DFT results

According to rMS-RPBEl, NiCoSi$_2$ [#99] (remark: doubtful: it includes the strain energy of another functional's geometry) has a formation energy of -0.43 eV per atom.
At the SevenNet-l3i5 (machine-learned potential) level, Li$_2$NaSb [#225] (remark: without LO-TO splitting) shows an ω$_{max}$(Γ) of 250 cm-1.